1. CuSnSbSe₃ (P2₁/m): DFT-HSE06 calculated min. direct gap 0.864 eV, hole effective mass mh* harmonically averaged over directions 0.297 m_0
2. intermetallic Cs₃RbCd₂Pb₂ (Pm): DFT-HSE06 formation energy per atom -0.20 eV atom⁻¹
3. intermetallic Ca₂Pd₃ (Cmce), (110) facet, 7.0 Å slab: DFT-HSE06 WF 3.51 eV
4. Ca4Sb2S (I-42d), neutral Ca interstitial, 28-atom cell: AM05 maximum atom-resolved spin moment 0.001 Bohr magnetons